DFT results

crystal  symmetry  case  theory  remark  result
Ge2 Ir2 La1 Mg1  P-3m1  -  DFT-HSE06  -  density of states within about 0.2 eV of the Fermi energy 0.551 states/eV per atom
Ag1 O3 Sb1  C2/m  neutral interstitial hydrogen atom, relative to the pure elements, supercell of 30 atoms  SCAN+rVV10  doubtful: it includes the strain energy of another functional's geometry  energy of formation 0.15 eV
MgCd2CuO4  Cmmm  -  SevenNet-0 (machine-learned potential)  -  Debye temperature from elastic wave velocities 385.9 K
F1 Se1 Tl3  P2_1/m  -  DFT-r2SCAN  -  lattice parameter a 7.752 angstrom; b-axis length 4.266 angstrom; c 8.822 angstrom; mass density 8.143 g/cm3; mean nearest-neighbor separation 2.772 angstrom; lattice angle β of the conventional cell 96.27 °
NiPS  P21/c  (010) surface, 5.5 Å film  DFT-PBEsol  -  density of states within about 0.2 eV of the Fermi energy 0.844 states/eV per atom
Au1 O6 Sc3  P-1  neutral gold antisite on the scandium site (6-fold site), relative to the pure elements, supercell of 30 atoms  DFT-PBEsol  -  energy of formation 9.56 eV
Cl1 Mo3 S7 Zr1  P1  long dopant–dopant distance  HSE06+D3(BJ)  doubtful: it includes the strain energy of another functional's geometry  pair interaction energy (negative = attractive) 1.835 eV
B4 Ga1 P5  Imm2  -  DFT-HSE06  -  theoretical widest DOS gap near the Fermi level E_F 0.953 eV; theoretical HOMO-LUMO energy gap ΔE_HL 0.953 eV